Formula; Symmetry; System; Theory; Remark; Formation energy [eV]
orthorhombic Al3Ag4; Immm, orthorhombic; neutral nitrogen interstitial (N_i), in the silver-rich limit, using a cell of 35 atoms; r2SCAN+D4; doubtful: it includes the strain energy of another functional's geometry; -0.02
hexagonal Y8Te; P-62m, hexagonal; neutral xenon interstitial (Xe_i), in the yttrium-rich limit, using a cell of 27 atoms; r2SCAN+D3(BJ)-ATM+SOC; doubtful: it includes the strain energy of another functional's geometry; 4.14
Pt5PbSi; P4/mmm; neutral Pt-on-Si antisite, 28-atom cell, from the pure elements; r2SCAN+rVV10; -; 4.21
orthorhombic Sn3Pb5Te8; Cmmm, orthorhombic; neutral lead vacancy (V_Pb) (site 1 of 3), 32-atom simulation cell, with respect to the elemental phases; optB86b-vdW; doubtful: it includes the strain energy of another functional's geometry; 1.96